First-principles data

o-Hf0.5Zr0.5O2(100) on a-SiO2, Hf atom (bonded to 6 O at 2.02 to 2.16 Å; 2.3 Å from the defect's centre; 6.5 Å into the orthorhombic Hf0.5Zr0.5O2 from the interface) at an O vacancy (charge +2; 5.9 Å into the orthorhombic Hf0.5Zr0.5O2 from the interface) in a stack
functional: PBEsol ΔSCF on HSE06 geometries
remark: atoms' shifts narrowly missed their lab check; one small model of the interface; the alloy is an ordered stand-in; the frozen core made Hf's shifts 21% too large in test molecules
Hf 4f core-level binding-energy shift relative to the mean line inside the defect-free orthorhombic Hf0.5Zr0.5O2: 0.29 eV
Hf 4f shift, initial-state part, relative to the mean line inside the defect-free orthorhombic Hf0.5Zr0.5O2: 0.32 eV
final-state part of the Hf 4f CLS vs. the mean line in the interior of defect-free o-Hf0.5Zr0.5O2: -0.03 eV

a-HfO2 on a-InGaZnO4, Hf atom (bonded to 6 O at 2.00 to 2.37 Å; 2.3 Å from the defect's centre; 3.6 Å into the amorphous HfO2 from the interface) at an O vacancy with added 2 H (charge +4; 5.3 Å into the amorphous HfO2 from the interface) in a stack
functional: HSE06 ΔSCF
remark: atoms' shifts narrowly missed their lab check; one small model of the interface; includes a wider rearrangement of the stack; the passivant doesn't stay bonded at the defect; the frozen core made Hf's shifts 21% too large in test molecules
Hf 4f chemical shift from the average binding energy in the bulk-like region of the amorphous HfO2 in the absence of the defect: 0.71 eV

HfO2 on (0001) GaN, Hf atom (bonded to 7 O at 1.96 to 2.69 Å; 2.3 Å from the defect's centre; 2.0 Å into the amorphous HfO2 from the interface at the Ga face (0001) of GaN) at an O vacancy (charge +2; 2.5 Å into the amorphous HfO2 from the interface at the Ga face (0001) of GaN) in a stack
functional: HSE06 ΔSCF
remark: atoms' shifts narrowly missed their lab check; one small model of the interface; the frozen core made Hf's shifts 21% too large in test molecules
Hf 4f chemical shift from the average binding energy in the bulk-like region of the amorphous HfO2 in the absence of the defect: 0.77 eV

monoclinic HfO2(001) on amorphous SiO2, Hf atom (bonded to 6 O at 1.95 to 2.33 Å; 2.2 Å from the defect's centre; 1.1 Å into the monoclinic HfO2 from the interface) at an O vacancy (charge +1; spin moment 1 μB; 0.8 Å into the monoclinic HfO2 from the interface) in a stack
functional: r²SCAN ΔSCF on HSE06 geometries
remark: atoms' shifts narrowly missed their lab check; one small model of the interface; the mean of any spin-split line; includes a move of the unpaired electrons, which photoemission may not show; the frozen core made Hf's shifts 21% too large in test molecules
ΔBE of Hf 4f (reference: mean line inside monoclinic HfO2, defect absent): -0.01 eV

monoclinic-phase HfO2(001) capacitor with Ti3AlC(001) electrodes, Hf atom (bonded to 6 O at 2.04 to 2.47 Å and 1 H at 2.05 Å; bonded to the added H; 2.9 Å into the monoclinic HfO2(001) from the electrode's outer plane) at interstitial H (1.8 Å into the monoclinic HfO2(001) from the electrode's outer plane) in a stack
functional: LAK ΔSCF on r²SCAN geometries
remark: atoms' shifts narrowly missed their lab check; one small model of the interface; the stack's own moments are left out; without the defect, a final state screened by an electron from the metal, up to 1 eV under the poorly screened one; a final state screened by an electron from the metal, up to 1 eV under the poorly screened one; the frozen core made Hf's shifts 21% too large in test molecules
Hf 4f chemical shift relative to the same atom in the absence of the defect: -0.02 eV

amorphous HfO2 on amorphous In2O3, Hf atom (bonded to 6 O at 1.94 to 2.45 Å and 1 S at 2.74 Å; bonded to the added S; 3.4 Å into the amorphous HfO2 from the interface) at an O vacancy with added S (charge +2; 2.6 Å into the amorphous HfO2 from the interface) in a stack
functional: HSE06 ΔSCF
remark: atoms' shifts narrowly missed their lab check; one small model of the interface; includes a wider rearrangement of the stack; the frozen core made Hf's shifts 21% too large in test molecules
Hf 4f chemical shift from the average binding energy in the bulk-like region of the amorphous HfO2 in the absence of the defect: -0.33 eV

w-AlN, Hf-Ca pair (Hf_{Al}–Ca_{Al}), charge 0, atom: Hf with 5 N at 1.98 to 2.84 Å, part of the defect
functional: HSE06 ΔSCF on r²SCAN geometries
remark: such values missed their lab check, which had only other elements; the frozen core may make Hf's shifts 10 to 20% too large
Hf 4f BE shift referenced to the hafnium-on-aluminum defect with charge +1: -0.77 eV

ordered Hf0.5Zr0.5O2 (Pc), Y-C pair (Y_{Zr}–C_{O}), polar orthorhombic phase, Hf and Zr in alternate (001) planes, charge +1, on the O site with 2 Zr at 2.04 to 2.16 Å and 1 Hf at 2.13 Å, atom: Hf with 6 O at 2.01 to 2.27 Å and 1 C at 2.11 Å, 2.1 Å from the defect
functional: PBEsol ΔSCF on r²SCAN geometries
remark: such values missed their lab check, which had only other elements; the frozen core may make Hf's shifts 10 to 20% too large
ΔE_B(Hf 4f) relative to the perfect crystal: -0.55 eV

amorphous HfO2 sandwiched between TiN(001) electrodes, Hf atom (bonded to 2 N at 2.01 to 2.15 Å and 4 O at 2.08 to 2.25 Å; bonded to the added N; 2.2 Å into the amorphous HfO2 from the electrode's outer plane) at N on O's site (2.4 Å into the amorphous HfO2 from the electrode's outer plane) in a stack
functional: PBEsol ΔSCF on r²SCAN geometries
remark: atoms' shifts narrowly missed their lab check; one small model of the interface; the stack has a lower, rebuilt form; includes a wider rearrangement of the stack; a final state screened by an electron from the metal, up to 1 eV under the poorly screened one; the frozen core made Hf's shifts 21% too large in test molecules
Hf 4f chemical shift relative to the same atom in the absence of the defect: -1.53 eV
Hf 4f binding-energy shift excluding final-state screening, vs. the same atom with no defect: -1.04 eV
screening part of the defect-induced Hf 4f core-level shift (same atom, with vs. without the defect): -0.49 eV

1L WS2 covered by amorphous HfO2, Hf atom (bonded to 6 O at 1.95 to 2.68 Å; 2.5 Å from the defect's centre; 2.5 Å into the amorphous HfO2 from the interface) at an O vacancy (charge +2; 1.1 Å into the amorphous HfO2 from the interface) in a stack
functional: PBEsol ΔSCF on HSE06+D3(BJ) geometries
remark: atoms' shifts narrowly missed their lab check; one small model of the interface; atoms move off their sites; the defect has rebonded away from its first site; the frozen core made Hf's shifts 21% too large in test molecules
Hf 4f chemical shift from the average binding energy in the bulk-like region of the amorphous HfO2 in the absence of the defect: 0.03 eV
hafnium 4f chemical shift excluding final-state screening, referred to the average photoemission line inside the amorphous HfO2 film without the defect: 0.04 eV
Hf 4f binding energy shift arising from final-state effects, relative to the average line inside the amorphous HfO2 in the absence of the defect: -0.01 eV